Calculated properties

| Formula | System | Functional | Remark | Core-level In 3d binding-energy shift (relative to its element's mean in the defect-free film) [eV] |
|---|---|---|---|---|
| InGaZnO4 in the amorphous state | In atom (neighbours O at 2.00, 2.13 and 2.15 Å; H at 1.73 Å; nearest metal Zn at 3.29 Å; 1.73 Å from the defect) at an O vacancy holding one H (charge -1; as H on metal; the missing O was bonded to 3 In and 1 Zn; nearest metals Zn at 1.5 Å, Zn at 1.7 Å, Zn at 1.8 Å, Zn at 2.4 Å and Zn at 3.2 Å) | HSE06 ΔSCF on r²SCAN geometries | not checked against measurements; a learned potential made the glass; metals trap two of the electrons, and in HSE06 such forms are almost never as stable as charge +1; includes a lasting rearrangement of the glass; without the cell's charged background, about 0.2 eV higher per unit of positive charge | -0.13 |